Computed values

| Crystal | System | Method | Remark | Result |
|---|---|---|---|---|
| gas-phase reaction Fe(CO)4(py) → Fe(CO)3(py) + CO | py: pyridine | PBE0-D3(BJ) | - | interatomic distance from iron to the carbon atom of the leaving ligand in the reactant 1.787 Å; total Wiberg-Mayer bond index to the leaving ligand 0.80; inverse compliance constant of the breaking bond 278 N/m; Bader fragment charge of the leaving ligand before dissociation -0.25 e; D_e (frozen fragment geometries) 213 kJ mol⁻¹ |
| dissociation of adsorbed cyclo[CCCHCH(O)CHCH] into cyclo[CCCCHCH(O)CH]* and H* on Mo(110) | - | rev-vdW-DF2 | not checked against measurements | reaction energy for separately adsorbed reactants and products 0.26 eV |
| amorphous In-Ga-Zn oxide (In:Ga:Zn = 4:2:3) | Zn atom (bonded to 5 O; 2.95 Å from the defect) at interstitial H (charge -1; as a hydroxyl; nearest metals In at 2.6 Å, In at 2.8 Å, Zn at 2.8 Å, In at 2.9 Å and Zn at 3.0 Å) | HSE06 on r2SCAN geometries | such values missed their lab check; a learned potential made the glass; it may ionize in a larger cell; metals trap two of the electrons, and in HSE06 such forms are almost never as stable as charge +1; the sign means little, as η is near 1 | electric quadrupole interaction constant C_Q(⁶⁷Zn) 12.0 MHz |
| hydroxylated MgO(111) bearing 13.1 bridging OH groups per nm² | reaction O-H* + Hf(NMe2)4 → O-Hf(NMe2)3* + HNMe2 (first ligand exchange), in-plane supercell area 0.91 nm² | rev-vdW-DF2//r2SCAN+rVV10 | r2SCAN+rVV10 missed its lab check on barriers; crowded by its periodic images | ΔE‡ (from the adsorbed state) 0.28 eV; energy of the transition state above the separated reactants -0.55 eV; activation energy of the reverse reaction starting from the adsorbed products 1.11 eV |
| gas-phase reaction Pd(PF3)4 → Pd(PF3)3 + PF3 | - | PBE0-D3(BJ) | not checked against measurements | bond dissociation enthalpy, ΔH_298 87.6 kJ mol⁻¹; reaction entropy ΔS_r (298 K, 1 bar) 214 J/(mol K) |
| P21/c ZrO2 co-doped with 6.25% Al and 3.12% Ce on the cation sublattice, charge-compensated by vacancies on 1.56% of O sites | no applied stress, one SQS realization with cell contents Zr29Al2CeO63 | r2SCAN+rVV10 | not checked against measurements | theoretical E_g (counting any defect levels) 2.33 eV |
| gas-phase reaction Si(CH3)3(N(C(CH3)(NCH(CH3)2))(CH(CH3)2)) → CH3CH(CH3)NC(CH3)NC(CH3)CH3 + SiH(CH3)3 | - | RPBE//PBE0-D3(BJ) | not checked against measurements | ΔH_298K of reaction 41.5 kJ mol⁻¹ |
| clean Ru(0001) surface | reaction [C2H3O2]* + Ru(tmm)(CO)3 → [C2H3O2]Ru(tmm)(CO)2* + CO (Ru(tmm)(CO)3 = tricarbonyl(trimethylenemethane)ruthenium) at a full inhibitor layer of acetic acid (bound by AcOH → C2H3O2* + ½ H2; 7.6 per nm²), less one molecule per cell,, in-plane cell area 1.57 nm² | r2SCAN+rVV10 | not checked against measurements | reaction energy from the separated reactants to the adsorbed products 1.46 eV; reaction energy from the separated reactants to the separated products 1.53 eV |